Computed values

rock-salt zirconium nitride, +2.25% shear strain between [001] and [110] by PET-OMat-S (machine-learned potential) -> strain energy per atom 1.907 meV per atom, σ_shear 2.247 GPa
Sr3PtAl2InPb2 in Amm2 by PET-OMAD-S (machine-learned potential) -> E_form -0.5 eV atom⁻¹
Sc2S2Se in Immm by PET-MAD-S 1.6 (machine-learned potential) -> bulk modulus 56 GPa
PdPt3Sn8 intermetallic in Pm-3m, cubic by LAK (remark: doubtful) -> density of states N(E) averaged over approximately EF ± 0.4 eV 0.367 states/eV per atom